rev-vdW-DF2 gives CH3 on acac-precovered Ir(111) (1.9 acac/nm²) (1.61 nm² cell, acac: acetylacetonate) a closest C(ads)–Ir(surf) contact of 2.12 Å and a d_C–H of the adsorbed species of 1.10 Å.